Computed values

- gaseous RhH(CO)4⁻, doublet, rearranged, anion of: tetracarbonylhydridorhodium: ωB97X-D3(BJ) Hirshfeld charge on Rh 0.07 e, Hirshfeld charge on H 0.00 e, Rh Hirshfeld spin population 0.21, H Hirshfeld spin population 0.03